Computed values

URuB4(010) (space group Cmmm, orthorhombic), 14.0 Å thick / r2SCAN meta-GGA / surface energy per unit area: 2.91 J m⁻²
ZrPdIn2(110) (space group P4/mmm, tetragonal), 6.8 Å thick / HSE06 hybrid DFT (remark: doubtful: it includes the strain energy of another functional's geometry) / surface energy per unit area: 1.26 J m⁻²
Ca3PdCu(010) (space group P21/m, monoclinic), 6.3 Å thick / optB88-vdW / surface energy per unit area: 0.96 J m⁻²
Ni6Zn2C (space group Fm-3m), (111) surface, 16.6 Å film / vdW-DF2 (remark: doubtful: it includes the strain energy of another functional's geometry) / surface energy per unit area: 1.35 J m⁻²
BaIr8P4(110) (space group I4/m, tetragonal), 22.0 Å thick / PET-OMat-S (machine-learned potential) / surface energy per unit area: 1.68 J m⁻²
PtCu2(110) (space group I41/amd, tetragonal), 7.8 Å thick / MEAM (force field) / surface energy per unit area: 1.74 J m⁻²
IrAgGe2(100) (space group Pmn21, orthorhombic), 7.4 Å thick / r2SCAN meta-GGA (remark: doubtful: it includes the strain energy of another functional's geometry) / surface energy per unit area: 0.79 J m⁻²
MoNi2Zn (space group P4/mmm), (110) surface, 5.6 Å film / BEEF-vdW (remark: doubtful: it includes the strain energy of another functional's geometry) / surface energy per unit area: 2.18 J m⁻²
K2PdTe2 (space group Immm), (100) surface, 10.0 Å film / vdW-DF-cx (remark: doubtful: it includes the strain energy of another functional's geometry) / surface energy per unit area: 0.68 J m⁻²
PdNiTe(010) (space group Pnma, orthorhombic), 3.7 Å thick / HSE06 hybrid DFT (remark: doubtful: it includes the strain energy of another functional's geometry) / surface energy per unit area: 0.69 J m⁻²
Cs2ThI6 (space group Fm-3m), (111) surface, 6.9 Å film / r2SCAN meta-GGA / surface energy per unit area: 0.05 J m⁻²
SrSeO4 (space group Cmcm), (001) surface, 11.3 Å film / HSE06 hybrid DFT / surface energy per unit area: 0.31 J m⁻²
CsCl-type GdCu(110), 9.7 Å thick / PBEsol+SOC / surface energy per unit area: 1.06 J m⁻²
Ta6Cr5Mn(001) (space group Immm, orthorhombic), 19.4 Å thick / rMS-RPBEl (remark: doubtful: it includes the strain energy of another functional's geometry) / surface energy per unit area: 3.01 J m⁻²
HgP2 (space group Pna21), (100) surface, 19.6 Å film / DFT-LDA (remark: doubtful: it includes the strain energy of another functional's geometry) / surface energy per unit area: 0.47 J m⁻²
Hf5Ru4Co(101) (space group P4/mmm, tetragonal), 6.3 Å thick / DFT (PBEsol) / surface energy per unit area: 2.85 J m⁻²
LaScP(100) (space group I4/mmm, tetragonal), 6.3 Å thick / rev-vdW-DF2 (remark: doubtful: it includes the strain energy of another functional's geometry) / surface energy per unit area: 1.18 J m⁻²
TiMoVO6(100) (space group P42nm, tetragonal), 7.0 Å thick / MACE-MPA-0 (machine-learned potential) / surface energy per unit area: 0.78 J m⁻²
ordered Hf0.5Ti0.5Si2(100) (space group Pmma, orthorhombic), 9.0 Å thick / PET-OMat-S (machine-learned potential) / surface energy per unit area: 1.56 J m⁻²
delta-platinum dibismuthide(110), 8.6 Å thick / HSE06 hybrid DFT (remark: doubtful: it includes the strain energy of another functional's geometry) / surface energy per unit area: 0.77 J m⁻²
SrRuPF (space group P4/nmm), (100) surface, 8.0 Å film / DFT (PBEsol) / surface energy per unit area: 1.36 J m⁻²
Sc2Ta3C4 (space group C2/m), (001) surface, 20.6 Å film / r2SCAN+SOC (remark: doubtful: it includes the strain energy of another functional's geometry) / surface energy per unit area: 1.76 J m⁻²
In2AlAs3(10-10) (space group P-3m1, trigonal), 13.6 Å thick / DFT (PBEsol) / surface energy per unit area: 0.67 J m⁻²
AgAuS2(010) (space group C2/m, monoclinic), 7.2 Å thick / DFT (PBEsol) / surface energy per unit area: 1.05 J m⁻²